First-principles data

Compound & Space group & System & Method & Remark & Result \\
\hline
Cs$_2$SnCl$_6$ (cesium tin(IV) chloride) & I4/mmm, no. 139 & P4/mnc before relaxation & DFT (PBEsol) & - & formation enthalpy -1.6 eV atom⁻¹ \\
Cu2CaGeS2Te2 & P1 & - & r2SCAN meta-GGA & - & mass density 4.782 g/cm^3; mean nearest-neighbour (NN) spacing 2.411 Å; a 5.908 Å; b 6.137 Å; length of lattice vector c 6.446 Å; Ca-site bond length averaged over the 4 nearest neighbours 2.947 Å \\
VPt3Zn2 & P4/mmm & -0.8% biaxial strain in the (001) plane & DFT (PBEsol) & - & volume per atom 14 Å3/atom \\
Sc2In3YSb6 & P3m1 & - & DFT (PBEsol) & - & electronic density of states near the Fermi level (within about 0.4 eV) 0.488 states/eV per atom \\
HfSe$_2$ (hafnium diselenide) & Pa-3, no. 205 & - & MS2 & doubtful: it includes the strain energy of another functional's geometry & formation enthalpy -1.1 eV atom⁻¹ \\
Li$_2$MgSnS$_4$ & I-4, no. 82 & - & mBEEF & - & electron effective mass 0.56 m₀ \\
W$_2$Ru$_5$ & R-3m, no. 166 & -1.2% isotropic strain within the (0001) plane & DFT (PBEsol) & - & volume per atom 14 Å3/atom \\
Mg$_2$Y$_3$Tl & P-3m1, no. 164 & - & SevenNet-l3i5 (machine-learned potential) & - & bulk modulus B 46 GPa \\